Simulation summary

At the r²SCAN level, the Si_Ge defect in yttrium silver germanide (Y2AgGe2) in No. 127 (1 out of 12) shows a lattice constant a of 7.114 Å, a lattice constant c of 4.272 Å, a mean distance from the doped site to its 9 nearest neighbours of 2.885 Å and a change in volume per atom of -0.323 %.

According to r²SCAN, the V-Cr compound V5Cr4 in No. 139 has a volume of 12 Å³ per atom.

At the GAM level, a (11-20)-oriented surface of potassium lutetium oxide (KLuO2) in No. 166 (6.7 Å thick layer) shows an electron affinity of 1.6 eV.

According to r2SCAN+rVV10, the Li_i^0 defect in VOF in No. 92 (vs. pure elements, 24 atoms/cell) (remark: doubtful: it includes the strain energy of another functional's geometry) has a formation energy of -0.9 eV.

According to r2SCAN-L, Ag substituting for Al in Ti2AlC MAX phase in P63/mmc (1 in 8) has a density of states within about 0.4 eV of the Fermi level of 0.493 states/eV per atom.

According to BEEF-vdW, the (110) surface of Sn5As4P in I4/mmm (11.3 Å film) has a density of states within about 0.2 eV of the Fermi level of 0.405 states/eV per atom.

Experiment gives SrZrO3 (Pnma) a formation enthalpy of -1767.3 kJ/mol (298 K). According to DFT-LDA, strontium zirconium oxide (SrZrO3) in No. 26 has a formation energy of -3.7 eV per atom.

According to rVV10, a nanosheet of hafnium zirconium tin sulfide (Hf2ZrSnS8) in No. 12 (3-layer-thick film) has a hole mass (harmonic mean over directions) of 8.167 m_e.

At the rev-vdW-DF2 level, the V_Mg^0 defect (14-fold site) in Mg-Pt-Pd-Au compound Mg4Pt2PdAu in No. 166 (32-atom supercell) shows a density of states within about 0.4 eV of the Fermi level of 0.356 states/eV per atom.

At the r2SCAN+rVV10 level, Re substituting for Mn (site 1 of 2) in Ti4Mn3Rh in Pmmm (1 in 12) (remark: doubtful) shows a substitution energy of -0.4 eV.

According to optB86b-vdW, the Sb_Pb defect (site 2 of 3) in Pb4SeTe3 in No. 47 (1 out of 16) (remark: doubtful: it includes the strain energy of another functional's geometry) has a substitution energy of 1.0 eV.

At the r²SCAN level, the Pt-Zn compound PtZn3 in No. 139 shows a lattice constant a of 3.838 Å, a lattice constant c of 15.17 Å, a density of 11.63 g/cm³, a mean distance to the nearest neighbour of 2.680 Å and a shortest distance between two atoms of 2.676 Å.

According to r2SCAN+rVV10, the C_Si defect in stishovite (SiO2) in No. 136 (1 out of 16) has a substitution energy of 9.2 eV.

At the r²SCAN level, a (010)-oriented surface of scandium hafnium palladium germanide (Sc2HfPd3Ge3) in No. 38 (17.4 Å thick layer) shows a work function of 3.5 eV.

At the PET-OMat-S (machine-learned potential) level, a neutral Co vacancy in SrCo2Ga2 in I4/mmm (25-atom cell, from the pure elements) shows a formation energy of 0.3 eV.

According to r²SCAN, the In-Sn-Bi compound InSnBi in No. 107 has a lattice constant a of 3.674 Å, a lattice constant c of 12.70 Å, a density of 8.575 g/cm³, a mean distance to the nearest neighbour of 3.308 Å and a shortest distance between two atoms of 3.298 Å.